Simulation summary

[RPBE//rev-vdW-DF2] surface reaction SiI2N(C(CH3)(NCH3))(CH3)(ads) → Me-amd(ads) + SiI2(ads) on CoSi(100) (Co/Si termination), Me-amd: N,N'-dimethylacetamidinate (remark: not checked against measurements): reaction energy (each species adsorbed separately) = -1.17 eV
[transition-state theory on rev-vdW-DF2//r²SCAN+rVV10] amorphous Al2O3 with 7.2 OH per nm², reaction O-H* + Si2H6 → O-SiH3* + SiH4, 1.11 nm² cell, gas at 10 Pa (remark: this method missed its lab check on sticking probabilities; one patch of a glass that a learned potential made; other bonds change too; the slab has a lower form): log10 of the reverse rate constant in s⁻¹ (250 °C) = -7.5, log10 of the reaction probability per collision (250 °C) = -9.2
[r²SCAN] rhombohedral indium gallium zinc oxide in R3m, point defect Ce_In: unpaired electrons (charge +1) = 0.0, unpaired electrons (charge 0) = 1
[PBEsol on rescaled r²SCAN geometries] cubic Al1 Os1 in Pm-3m, V_Os–H complex (remark: not checked against measurements): log10 of the vacancies per host atom needed to trap half of the H (100 °C) = -11.5, log10 of the vacancies per host atom needed to trap half of the H (400 °C) = -6.5, log10 of the vacancies per host atom needed to trap half of the H (800 °C) = -4.2
[r²SCAN+rVV10] hydroxylated m-HfO2(-111) with 2.3 terminal and 2.3 bridging OH groups per nm², band of the bend of OH bonded to Hf (one mode per cell) at the reacting site before the step OH* + aniline → NHPh* + H2O, 1.3 nm² surface cell: share of the named motion in the band = 78 %
[ωB97M-V//ωB97X-D3(BJ)] gas-phase dissociation SeH(OtBu)⁻ → SeH + OtBu⁻ (remark: not checked against measurements): dissociation energy at 0 K = 0.99 eV
[HSE06-D3(BJ)//r²SCAN+rVV10] clean rutile TiO2(110) surface, etch step *OH + *OH → *O + H2O(g) (H2O forming from OH and a neighbouring OH; once the site has reacted with 2 HF), 1.15 nm² supercell (remark: not checked against measurements; sensitive to the slab's thickness; the initial surface may have a lower form): reaction energy (to the separated products) = 2.14 eV, reaction energy (to the adsorbed products, before desorption) = 0.55 eV
[DD-PBE0 on HSE06 geometries] aluminum nitride, H_i-N_i pair, charge +1, spin 1/2, about C1 symmetry, nucleus: Al with 4 N at 1.83 to 1.90 Å, 2.66 Å from the atom with the most spin: quadrupole coupling eQVzz/h of ²⁷Al = 13.0 MHz, net spin on the atom (in its Voronoi cell) = 0.018 electrons
[a collision-limit estimate on ωB97M-V//PBE0-D3(BJ)] gas-phase reaction Hf(NMe2)3(dmae) → Hf(NMe2)3 + dmae, dmae: 2-dimethylaminoethoxo (remark: not checked against measurements): log10 of an upper bound on the high-pressure rate constant in s⁻¹ (200 °C) = -38.9, log10 of an upper bound on the high-pressure rate constant in s⁻¹ (300 °C) = -28.4, log10 of an upper bound on the high-pressure rate constant in s⁻¹ (400 °C) = -21.0
[HSE] missing O atom with 2 H atoms added, near the boundary of amorphous HfO2 on amorphous InGaZn4O7, 0.2 Å into the a-HfO2 from interface 1 (remark: one site in one model; includes a wider rearrangement of the stack; not checked against measurements): binding energy (positive if bound) relative to 2 free H atoms (charge +1 before and after) = 3.00 eV
[ωB97M-V/SMD//B3LYP-D4 with 12 explicit outer waters] aqueous-phase conversion of [PtCl(OH)3(H2O)2] to [PtCl2(OH)2(H2O)2] with uptake of Cl⁻ and H⁺ and release of H2O (remark: not checked against measurements, and ωB97M-V/SMD's mean absolute error on binding constants is 1.8 log units): log10 of the equilibrium constant at 25 °C = 2.6, standard Gibbs energy of reaction at 25 °C = -14.8 kJ/mol
[transition-state theory on rev-vdW-DF2//r²SCAN+rVV10] Ru (0001), bare, reaction Ru(tmm)(CO)3 → C7H5O3Ru* + H* (by C-H scission; Ru(tmm)(CO)3 = tricarbonyl(trimethylenemethane)ruthenium) at a full inhibitor layer of benzaldehyde (bound by benzaldehyde → C7H5O* + ½ H2; 2.5 per nm²), A = 1.57 nm², P = 10 Pa (remark: not checked against measurements; the inhibitors move aside, over an unknown barrier; with estimated vibrations): log10 of the rate constant of the reaction from the adsorbed state in s⁻¹ (250 °C) = -7.2
[optB88-vdW//rev-vdW-DF2] SiI2CH2CHCH2(ads) → SiICH2CHCH2(ads) + I(ads) on Si-terminated PtSi(011) (axes b < a < c) (remark: the same calculation in rev-vdW-DF2 missed its lab check): activation barrier from the adsorbed reactant = 0.17 eV
[harmonic transition-state theory on optB88-vdW//rev-vdW-DF2] F* + Si3H8* → HF* + SiH3SiH2SiH2* on Ru/Si-terminated CsCl-type RuSi(110) (remark: the same calculation in rev-vdW-DF2 missed its lab check on barriers; an adsorbate has partly split): log10 of the backward rate constant in s⁻¹ (300 °C, per site at unit coverages) = 8.6
[ωB97M-V//r²SCAN+rVV10] octafluorocyclobutane adsorbed on bare Si(100), with buckled dimers (p(2×2)), coverage 0.85 per nm², reacted: split into C4F6 (unbound) and 2 × F (on Si), 2 C-F bonds opened (remark: the same calculation in r2SCAN+rVV10 missed its lab check; other products may be lower): reactive adsorption energy from the gas (negative if exothermic) = -4.61 eV
[RPBE ΔSCF on r²SCAN+rVV10 geometries] bare (110)-oriented tantalum surface, Cl atom (bonded to 3 Ta of the surface; Cl-surface Ta 2.52 to 2.63 Å; one of 2 alike) of reacted AlCl3 (split into Al (on Ta) and 3 × Cl (on Ta)), adsorbate coverage of 0.81 per nm² (remark: its lab check passed, but had no case like this; other products may be lower): core-level Cl 2p3/2 binding energy (from the Fermi level, calibrated to one measured line) = 199.55 eV
[ωB97X-D3(BJ)] gaseous TiOCl⁺, singlet, cation of: chlorooxotitanium: Hirshfeld charge on the Ti atom = 1.21 e, Hirshfeld charge on the O atom = -0.22 e, Hirshfeld charge on the Cl atom = 0.01 e
[HSE] β-Si3N4 in P63/m, Ge on Si's site next to a vacancy of N, charge -2, spin 1/2, on the N site with 3 Si at a mean 1.74 Å, about Cs symmetry, nucleus: N with 2 Si at 1.69 to 1.72 Å and 1 Ge at 2.01 Å, 2.01 Å from the atom with the most spin: isotropic ¹⁴N hyperfine coupling a = -4.12 MHz, axial ¹⁴N hyperfine coupling b (A∥ = a + 2b) = -0.27 MHz, quadrupole coupling eQVzz/h of ¹⁴N = -2.97 MHz, field-gradient asymmetry η = 0.67, net spin on the atom (in its Voronoi cell) = -0.006 electrons, net s spin on the atom (in its PAW sphere) = -0.001 electrons
[r²SCAN+rVV10] regular Al-O bond near the interface of Al2O3 on cation-terminated In0.5Ga0.5As(001), 1.3 Å into the amorphous Al2O3 from interface 1, the upper cation-terminated (001) face of In0.5Ga0.5As against Al2O3, total charge 0, reaction: among the atoms of Al-O + H2, a step that breaks Ga-O, O-Al, O-Al and H-H and forms Ga-H, In-O and O-H (remark: one path at one site in one model; a more direct path may be much lower; not checked against measurements): reverse barrier = 0.92 eV
[BEEF-vdW on rev-vdW-DF2 geometries] bare (100)-oriented copper surface, ordered monolayer of the thiol C12H10S (R-SH → RS* + ½ H2, R = biphenyl-4-yl) (remark: not checked against measurements; without the metal adatoms that real thiolates bind; a small difference, which magnifies errors): reaction energy per added molecule (on going from 3.94 to 4.51 per nm², negative if favourable) = -0.1 eV, reaction energy per added molecule (on going from 4.51 to 5.26 per nm², negative if favourable) = 1.3 eV
[r²SCAN] diamond (carbon), point defect Cd_C, most favourable atomic arrangement for each defect charge: relaxation volume (charge +1, Fermi level at the valence band top) = 15.1 Å³, relaxation volume (charge +1, Fermi level at the conduction band bottom) = 15.9 Å³, slope of the formation energy with tensile biaxial strain in the (001) plane (charge +1, Fermi level at the valence band top) = -758 meV/%, slope of the formation energy with tensile strain under uniaxial stress along [110] (charge +1, Fermi level at the valence band top) = -374 meV/%
[r²SCAN+rVV10] wurtzite AlN with Ca on 16.7% of the cation sites and Zr on 16.7% of the cation sites, stress-free, one quasi-random Al32Ca8Zr8N48 cell: static permittivity perpendicular to c (at fixed strain) = 10.23, static permittivity along c (at fixed strain) = 13.37
[r²SCAN] zinc-blende Si0.5Ge0.5 in F-43m, F_i-H_i pair, ordered alloy, lowest-energy configuration for each charge state (remark: not checked against measurements): relaxation volume (charge 0) = 17.5 Å³, slope of the formation energy with tensile biaxial strain in the (001) plane (charge 0) = -120 meV/%, slope of the formation energy with tensile strain under uniaxial stress along [110] (charge 0, minimum over orientations) = -67 meV/%, slope of the formation energy with tensile strain under uniaxial stress along [110] (charge 0, maximum over orientations) = -49 meV/%
[rev-vdW-DF2] elementary step MoOBr4* + * → MoBr4* + O* on tetragonal MoSi2(112) with Si termination (remark: this method missed its lab check; the surface itself rearranges; a lower path, on which other bonds change too, may exist; only an estimate, as no saddle converged): activation barrier from the adsorbed reactant = 0.33 eV
[RPBE ΔSCF on r²SCAN+rVV10 geometries] bare RuAl(110) surface, surface Ru atom (bonded to 6 Al and 4 Ru, and to Cl and W of the adsorbate; 0.2 Å above the adsorbate-free surface's top heavy atom; one of 2 alike) beside reacted WOCl4 (split into Cl3OW (on Al and Ru) and Cl (on Al and Ru)), adsorbate coverage of 1.00 per nm² (remark: its lab check passed, but had no case like this; its calibration, in a metal, may not carry over; other products may be lower): core-level Ru 3d5/2 binding energy (from the Fermi level, calibrated to one measured line) = 279.18 eV
[transition-state theory on HSE06-D3(BJ)//r²SCAN+rVV10] amorphous SiO2 surface bearing 4.1 OH groups per nm², reaction O-H* + WF6 → O-WF5* + HF at a full inhibitor layer of acetic acid (bound by AcOH + OH* → C2H3O2* + H2O; 3.4 per nm²), A = 1.45 nm², P = 10 Pa (remark: not checked against measurements; one patch of a glass that a learned potential made; the slab has a lower form; with estimated vibrations): log10 of the net rate per site in s⁻¹, ignoring competing reactions (250 °C) = -17.4, log10 of the net rate per site in s⁻¹, ignoring competing reactions (400 °C) = -13.8, log10 of the net rate per site in s⁻¹, ignoring competing reactions (550 °C) = -11.4
[r²SCAN] In2O3 (amorphous), O atom (bonded to 4 In; 3.25 Å from the defect) at an O vacancy holding two H (charge 0; as two H on metals; the missing O was bonded to 4 In; nearest metals In at 2.0 Å, In at 2.2 Å, In at 2.3 Å, In at 2.6 Å and In at 3.7 Å) (remark: not checked against measurements; a learned potential made the glass; with the core hole its sign may differ): initial-state O 1s binding-energy shift (relative to its element's mean in the defect-free film) = 0.09 eV, initial-state O 1s binding-energy shift (relative to the same atom without the defect) = 0.06 eV
[r²SCAN+rVV10] monolayer α-In2Se3 (tetrahedral side up) sliding over monolayer α-In2Se3 (tetrahedral side down) from the AbBcA BaCcB to the AbBcA CbAaC configuration, biaxially strained by +4%, stacking written from the bottom layer up, anion sites capitalized (remark: not checked against measurements): 2D elastic constant C11 of one layer = 56.5 N/m, 2D elastic constant C12 of one layer = 22.7 N/m
[PBEsol ΔSCF on r²SCAN+rVV10 geometries] ZrO2(-111) (monoclinic, hydroxylated, bridging OH at 4.5 nm⁻²), C atom (in C6H6N; bonded to H and 2 C; one of 4 alike) of the adsorbed product of the step OH* + aniline → NHPh* + H2O, adsorbate coverage of 0.75 per nm² (remark: not checked against measurements; the product may have lower forms): core-level C 1s binding-energy shift (relative to C bonded to H and 2 C in gaseous aniline, 1.39 and 1.40 Å from its heavy neighbours) = -1.09 eV
[r²SCAN+rVV10] single Ta atom on freestanding GaS monolayer with one S vacancy in the top S layer (remark: not checked against measurements; the top is a crossing of two electronic states; a trap on the path costs more to leave; from below, a trap on the path costs more to leave; assumes that the spin changes freely): barrier to pass through the sheet from where it lands (from above) = 2.51 eV
[r²SCAN (VASP)] GaP in F-43m, Be on Ga's site at the coherent twin boundary on (111), a rotation twin, charge -1: Bader charge of Be (on the site nearest the fault plane) = 1.6 e, shortest Be-P distance (on the site nearest the fault plane) = 2.217 Å, displacement of Be off its site (on the site nearest the fault plane) = 0.01 Å, Bader charge of Be (far from the fault) = 1.6 e, shortest Be-P distance (far from the fault) = 2.215 Å, displacement of Be off its site (far from the fault) = 0.01 Å
[DLPNO-CCSD(T)/CBS//B3LYP-D4 plus ωB97M-V/SMD solvation] the aqueous reaction HF + Si(OH)(GeH3)(SiH3)2 → SiF(OH)(SiH3)2 + GeH4, undissociated molecules at 1 mol/L in pure water, no explicit solvent (remark: checked against only a few measurements; the continuum hydrates HF too weakly): Gibbs energy of reaction at 25 °C = -110.6 kJ/mol